the product complex of the gas-phase ligand exchange RuOF4 + GeH4 → RuH(O)F3 + GeH3F, singlet by ωB97X-V -> interatomic distance R(Ru-F) for the bond cleaved during the reaction 2.43 Å, Mayer bond order of the reaction's scissile Ru–F bond 0.20, interatomic distance R(Ge-H) for the bond cleaved during the reaction 3.95 Å, Mayer bond order of the reaction's scissile Ge–H bond 0.00, Ru-H internuclear distance for the bond formed in going from reactants to products 1.56 Å, Ru–H Mayer BO (bond made in the reaction) 0.88
wurtzite Zn0.67Mg0.33O with Ge on 4.17% of the cation sites and compensating vacancies on 4.17% of the cation sites, stress-free, one quasi-random Zn28Mg16Ge2O48 cell, single domain by DFT-HSE06 (remark: the same calculation in r2SCAN+rVV10 missed its lab check) -> d33 14.8 pm/V, d31 -6.0 pm/V, d15 -8.5 pm/V, d33,f with in-plane substrate clamping, along c 8.50 pm/V
bare Cu(111), O atom (bonded to C and Si; one of 2 alike) of intact adsorbed SiPh(OMe)3, coverage 0.67 per nm² by r2SCAN ΔSCF on r2SCAN+rVV10 geometries (remark: its lab check passed, but had no case like this; the hole is probably overscreened in this small cell; a charge-transfer final state, so the main line may lie higher) -> O 1s core-level binding energy (CLBE, Fermi-level reference, aligned to one measured peak) 533.20 eV
amorphous In-Ga-O with In:Ga = 1:1, Ga atom (bonded to 5 O; 3.48 Å from the defect) at an O vacancy with one H 2.1 Å away (charge -1; as H on metal; the missing O was bonded to 1 In and 2 Ga; the metals nearest to the vacant site are Ga at 1.4 Å, In at 1.7 Å, Ga at 2.5 Å, Ga at 3.4 Å and Ga at 3.4 Å) by LAK on r2SCAN geometries (remark: such values missed their lab check; a learned potential made the glass; the structure isn't a minimum in HSE06; metals trap two of the electrons, and in HSE06 such forms are almost never as stable as charge +1) -> gallium-71 quadrupolar coupling C_Q 24.6 MHz
reactant complex of the gas-phase abstraction Cu(P(CH3)3)(acac) + NH2 → Cu(CH3C(O)CHC(CH2)O)(P(CH3)3) + NH3, doublet; acac: acetylacetonate by PBE0-D3(BJ)//ωB97X-D3(BJ) (remark: not checked against measurements) -> enthalpy relative to the separated reactants at 298 K -109.6 kJ/mol
clean AlN(11-20), reaction C3H8(g) → CH(CH3)2* + H* (dissociative adsorption; CH(CH3)2 goes to the Al atom and H to the N atom) at two bonded surface atoms (bare Al and bare N), 1.07 nm² cell by transition-state theory on rev-vdW-DF2//r2SCAN+rVV10 (remark: r2SCAN+rVV10 missed its lab check on barriers) -> log_10 r for barrier crossing from the gas phase (r in s⁻¹ per unoccupied site, p = 1 Torr, T = 1100 °C) -1.5, log_10 r for barrier crossing from the gas phase (r in s⁻¹ per unoccupied site, p = 1 Torr, T = 1350 °C) -0.9, log_10 r for barrier crossing from the gas phase (r in s⁻¹ per unoccupied site, p = 1 Torr, T = 1600 °C) -0.4, log10 k for the surface reaction of the adsorbed reactant (k in s⁻¹, 1100 °C) 7.2, log10 k for the surface reaction of the adsorbed reactant (k in s⁻¹, 1350 °C) 8.0
PF3 on Rh(100) by r2SCAN+rVV10//rev-vdW-DF2 (remark: the same calculation in rev-vdW-DF2 missed its lab check on binding energies) -> harmonic Gibbs free energy of adsorption at 10 Pa and 200 °C -1.04 eV, harmonic Gibbs free energy of adsorption at 10 Pa and 300 °C -0.80 eV, harmonic Gibbs free energy of adsorption at 10 Pa and 400 °C -0.55 eV
α-cristobalite SiO2(101) with 4.9 single silanols per nm², band of the antisymmetric deformation of CH3 bonded to Al (4 modes per cell) at the reacting site after the step Hf-O-H* + AlMe3 → Hf-O-AlMe2* + CH4 (earlier: HfCl4 binds at O-H and loses Cl as HCl, then H2O replaces the grafted group's Cl with OH, releasing HCl (three times)), 1.6 nm² cell by r2SCAN+rVV10 (remark: such values missed their lab check in r2SCAN+rVV10; the product may have lower forms) -> intensity-weighted centroid of the harmonic frequencies 1444 cm^-1, harmonic frequency with H replaced by D 1043 cm^-1